1. TlBa₆TiRu₄O₁₈ (P3̄m1, trigonal): r2SCAN+rVV10 formation energy -2.29 eV per atom
2. double perovskite LiLa₂SbO₆: DFT-r2SCAN density 6.48 g/cm³, energy above competing phases -11 meV/atom, cohesive energy 5.77 eV/atom
3. Cu₂CdGeSe₃S (Cm, monoclinic): DFT-HSE06 computed least direct gap 1.05 eV, computed band gap with spin-orbit coupling 1.01 eV
4. Cs2AgAs (Cmcm): r2SCAN+rVV10 formation energy -0.50 eV per atom
5. Ta₂Nb₃O₁₂ (Pbcn, orthorhombic): DFT-r2SCAN volume 18.2 Å³ per atom
6. Co₂IrPd₆Pt (P4/mmm, tetragonal): DFT-r2SCAN computed band gap 0.00 eV
7. BaCd4Al12Se9S12 (Cmm2): DD-RSH-CAM with spin-orbit coupling computed band gap 2.99 eV
8. orthorhombic InS: r2SCAN+rVV10 binding energy of a hydrogen-like acceptor 30.5 meV, orbital radius of a hydrogen-like acceptor 15.3 Å, binding energy of a hydrogen-like donor 21.7 meV, orbital radius of a hydrogen-like donor 21.6 Å, static permittivity that screens a point charge 15.2
9. CsRbWMo2Tc3Sb3Se3 (P21/m): r2SCAN+rVV10 volume 26.1 Å³ per atom
10. Pt₁₅MoS₁₆ (I4̄, tetragonal): DFT-r2SCAN formation energy -0.47 eV per atom
11. KYPd₆Se₈ (Pm3̄, cubic), neutral V(Se), Se-rich conditions: DFT-r2SCAN formation energy 2.31 eV
12. Zr₄Ge₃Si₅ (Amm2, orthorhombic), (102) surface: DFT-r2SCAN surface energy 1.51 J/m²
13. Ca5Sb3 (P63/mcm): DFT-r2SCAN computed band gap 0.00 eV
14. Y₂Pd₃H₉ (P6/mmm, hexagonal): DFT-r2SCAN bulk modulus 59 GPa
15. CoTeSe (Pca21): DFT-r2SCAN volume 19.3 Å³ per atom
16. K₂ZrTe₃ (C2/m, monoclinic): r2SCAN+rVV10 volume 34.8 Å³ per atom